{"formula": "tetragonal Ru2VIn", "sg": "P4/mmm", "case": "(110) slab", "xc": "r2SCAN", "surface energy γ [J m-2]": 1.98}
{"formula": "TaNiTe2", "sg": "Pmna", "case": "(010) surface, no spin", "xc": "r²SCAN+rVV10", "surface energy γ [J m-2]": 0.20}
{"formula": "monoclinic ThCu2Ge2", "sg": "C2/m", "case": "(310) slab", "xc": "r2SCAN", "remark": "perhaps lowered by a distortion", "surface energy γ [J m-2]": 0.94}
{"formula": "monoclinic AuRuTe4", "sg": "P2/m", "case": "(111) slab", "xc": "r2SCAN", "surface energy γ [J m-2]": 0.45}
{"formula": "orthorhombic Pd4AlSi", "sg": "Pmc2_1", "case": "(010) slab", "xc": "r2SCAN", "surface energy γ [J m-2]": 1.52}
{"formula": "Ta2NbRu3", "sg": "Pmma", "case": "(011) surface", "xc": "r2SCAN", "surface energy γ [J m-2]": 2.55}
{"formula": "tetragonal HfVSi", "sg": "P4/nmm", "case": "(112) slab", "xc": "r2SCAN", "surface energy γ [J m-2]": 2.58}
{"formula": "triclinic Cd15Be8RuO24", "sg": "P1", "case": "(010) slab", "xc": "r2SCAN", "surface energy γ [J m-2]": 0.80}
{"formula": "monoclinic Mn5Ga6", "sg": "C2/m", "case": "(100) slab", "xc": "r2SCAN", "surface energy γ [J m-2]": 1.11}
{"formula": "tetragonal Cu8As", "sg": "I4/mmm", "case": "(111) slab", "xc": "r2SCAN", "surface energy γ [J m-2]": 1.30}
{"formula": "Bi6O8S", "sg": "C2/m", "case": "(100) surface", "xc": "r2SCAN", "surface energy γ [J m-2]": 0.05}
{"formula": "orthorhombic sulfur dioxide", "sg": "Aea2", "case": "(011) slab", "xc": "r²SCAN+rVV10", "remark": "may be polar", "surface energy γ [J m-2]": 0.31}
{"formula": "TaNi5", "sg": "Cmmm", "case": "(010) surface, no spin", "xc": "r2SCAN", "surface energy γ [J m-2]": 2.29}
{"formula": "Mg4GeN4", "sg": "P-1", "case": "(10-1) surface", "xc": "r2SCAN", "surface energy γ [J m-2]": 1.50}
{"formula": "monoclinic Rh5Pt2", "sg": "C2/m", "case": "(001) slab", "xc": "r2SCAN", "surface energy γ [J m-2]": 2.57}
{"formula": "tetragonal Nb5GaSb2", "sg": "I4/mcm", "case": "(001) slab", "xc": "r2SCAN", "surface energy γ [J m-2]": 1.76}
{"formula": "Ti3O5", "sg": "C2/m", "case": "(001) surface", "xc": "r2SCAN", "surface energy γ [J m-2]": 0.89}
{"formula": "tetragonal Hg2GeTe4", "sg": "I-42m", "case": "(100) slab", "xc": "r²SCAN+rVV10", "surface energy γ [J m-2]": 0.32}
{"formula": "orthorhombic In5Sn", "sg": "Cmmm", "case": "(010) slab", "xc": "r2SCAN", "surface energy γ [J m-2]": 0.28}
{"formula": "hexagonal CdTi3N2", "sg": "P6_3/mmc", "case": "(10-11) slab", "xc": "LDA", "surface energy γ [J m-2]": 2.12}
{"formula": "tetragonal Li2SnSiS4", "sg": "I-42m", "case": "(110) slab", "xc": "r²SCAN+rVV10", "surface energy γ [J m-2]": 0.48}
{"formula": "tetragonal Co5SiB2", "sg": "I4/mcm", "case": "(102) slab", "xc": "r2SCAN", "surface energy γ [J m-2]": 2.31}
{"formula": "CsPrHgSe3", "sg": "Cmcm", "case": "(010) surface", "xc": "r²SCAN+rVV10", "surface energy γ [J m-2]": 0.31}
{"formula": "orthorhombic BaSrLa4O8", "sg": "Pmc2_1", "case": "(010) slab", "xc": "r2SCAN", "surface energy γ [J m-2]": 0.61}